{"formula": "cubic ordered InP0.5As0.5(001) slab", "sg": "P213, #198", "case": "film thickness 11.1 Å", "xc": "r2SCAN", "surface energy γ [J m-2]": 0.52}